* Rb₂SrCd₂S₄ (space group C2/m), ε_biax = +1% in the (001) plane: r²SCAN a 16.40 Å, cell parameter along the b axis 4.309 Å, unit-cell edge length c 7.968 Å, ρ 3.838 g/cm^3, mean distance to the closest neighbouring atom 2.785 Å, shortest center-to-vertex distance in the Rb coordination polyhedron 3.488 Å